## plutonium sesquioxide (P-3m1, trigonal), uniaxial strain ∥ [11-20]: +3.6%
GGA-PBEsol results
remark: doubtful
near-Fermi-level density of states (DOS, window half-width ≈ 0.2 eV): 1.912 states/eV per atom
spin polarization near E_F: 100 %

## Pb2Ge3 (R3m, rhombohedral)
LAK results
near-Fermi-level density of states (DOS, window half-width ≈ 0.2 eV): 0.116 states/eV per atom

## PbCdSnTe3 (P3m1, trigonal), +3.6% (0001) biaxial strain
vdW-DF3-opt2 results
near-Fermi-level density of states (DOS, window half-width ≈ 0.2 eV): 0.046 states/eV per atom
strain energy per atom: 12.83 meV/atom
mean in-plane stress σ_∥ (positive = tensile): 1.943 GPa

## RhAgIr6 (P4/mmm, tetragonal)
HSE results
near-Fermi-level density of states (DOS, window half-width ≈ 0.2 eV): 0.898 states/eV per atom
Voigt–Reuss–Hill shear modulus: 152.6 GPa
modulus of elasticity (Hill average): 396.1 GPa
elastic stiffness constant C11: 505.6 GPa
elastic stiffness constant C12: 245.3 GPa
elastic stiffness constant C13: 241.1 GPa